{"formula": "Rb2TiF5 (010)", "sg": "Immm", "case": "15.8 Å thin film", "xc": "DFT (LDA)", "E_vac − E_F [eV]": 2.34}
{"formula": "CoCu4Al5 (010)", "sg": "C2/m", "case": "8.0 Å thin film", "xc": "DFT (r2SCAN)", "E_vac − E_F [eV]": 4.76}
{"formula": "VRuNiGa", "sg": "I-4m2", "case": "(100) surface, 5.7 Å film", "xc": "r²SCAN+rVV10", "E_vac − E_F [eV]": 4.69}
{"formula": "Mn6Ge2P (10-10)", "sg": "P-62m", "case": "5.5 Å thin film", "xc": "DFT (r2SCAN)", "E_vac − E_F [eV]": 4.30}
{"formula": "CaY3Bi4 (010)", "sg": "P2/c", "case": "8.8 Å thin film", "xc": "vdW-DF3-opt2", "E_vac − E_F [eV]": 4.39}
{"formula": "SrRuPF (101)", "sg": "P4/nmm", "case": "14.5 Å thin film", "xc": "r²SCAN+SOC", "E_vac − E_F [eV]": 3.90}
{"formula": "Pt3Cu (110)", "sg": "P4/mmm", "case": "3.9 Å thin film", "xc": "hybrid DFT (HSE06)", "E_vac − E_F [eV]": 5.56}
{"formula": "Zn2Ga2Al3 (100)", "sg": "C2/m", "case": "17.1 Å thin film", "xc": "hybrid DFT (HSE06)", "E_vac − E_F [eV]": 4.25}